DFT results

Task: estimate the r2SCAN+DMFT at 600 K with a fixed double counting, paramagnetic, with an assumed rate for phonons result for Co7Pd6 (space group R-3m).
Answer: dc resistivity ρ at T = 600 K (DMFT) 80 micro-ohm cm